DFT (r2SCAN) predicts that Si-site Nb impurity at the basal 90° Shockley partial dislocation with C core in SiC (silicon carbide) (P6_3mc) (4H polytype, Burgers vector 1/3⟨1-100⟩, line along ⟨11-20⟩, glide plane (0001), core structure: glide set, with the double-period reconstruction, one defect per 12.3 Å of line) (remark: this method missed its lab check in Si; an electronic state is unsure) has a binding energy to the dislocation (positive if they attract, Fermi level 0.48 eV above the valence band) of 0.94 eV and a binding energy to the dislocation (positive if they attract, Fermi level 2.4 eV above the valence band) of 3.10 eV.

DFT (r2SCAN) predicts that substitutional Ir on the Si site at a perfect 60° dislocation in Si (silicon) (Fd-3m) (Burgers vector 1/2⟨110⟩, line along ⟨110⟩, glide plane (111), core structure: glide set, with a 5/7 ring and its core atoms paired along the line, one defect per 15.4 Å of line) (remark: this method missed its lab check; the clean dislocation would itself be charged) has a binding energy to the dislocation (positive if they attract, Fermi level at mid-gap, charge -1 at the core and +1 in the bulk) of 0.97 eV.